Simulation summary

r2SCAN+rVV10 run on La3SbN [P4/mbm, #127] finished: elastic stiffness C11 = 133 GPa, elastic stiffness C12 = 58.2 GPa, elastic stiffness C13 = 53.0 GPa, elastic stiffness C33 = 129 GPa, elastic stiffness C44 = 34.9 GPa, elastic stiffness C66 = 45.0 GPa
r2SCAN+U run on Ag2NiSnF8 [P2/m] finished: elastic stiffness C44 = 10.2 GPa, elastic stiffness C55 = 32.5 GPa, elastic stiffness C66 = 7.2 GPa, elastic stiffness C15 = 9.7 GPa, elastic stiffness C25 = 5.7 GPa, elastic stiffness C35 = 8.9 GPa